Formula  Space group  System  Functional  Remark  Highest phonon wavenumber at q = 0 (without LO–TO splitting) [cm⁻¹]
MnCo3  R-3m  -  SevenNet-l3i5 (machine-learned potential)  without LO-TO splitting  264
Cu2CdSiSeTe3  Cm  -3% uniaxial strain along [100], other dimensions held  PBEsol  without LO-TO splitting  380
RhCu2In  P4/mmm  -  SevenNet-l3i5 (machine-learned potential)  without LO-TO splitting  197
HfAu  P4/nmm  on the lattice of TaAu  r2SCAN  without LO-TO splitting  177
Ba2CdSeO6  Fm-3m  -  PBEsol  without LO-TO splitting  675
BaAuSn  P63/mmc  +1.5% biaxial strain in the (11-20) plane  r2SCAN  without LO-TO splitting  150
ZnSbSe2S  P-1  -  r²SCAN+D3(BJ)  without LO-TO splitting  362
Cs4AgI3  Cmmm  at 4 GPa  r2SCAN  without LO-TO splitting  118
YPd  Cmcm  +2.4% uniaxial strain along [010], other dimensions held  HSE06  without LO-TO splitting  154
Rb2SICl3Br2  Fmm2  on the lattice of Cs2SICl3Br2  PBEsol  without LO-TO splitting  322
CaHfCu4Al2  P-6m2  -  PBEsol  without LO-TO splitting  322
C15 TiCo2  Fd-3m  +2% biaxial strain in the (110) plane  HSE12  without LO-TO splitting  383
TaAu2  I4/mmm  -  PET-OMAD-S (machine-learned potential)  without LO-TO splitting  159
AgSn4  I4/mmm  -  PBEsol  without LO-TO splitting  113
Au2TiF6  P-31m  -  PBEsol  without LO-TO splitting  584
Ta2HfSiC4  P3m1  -  PBEsol  without LO-TO splitting  780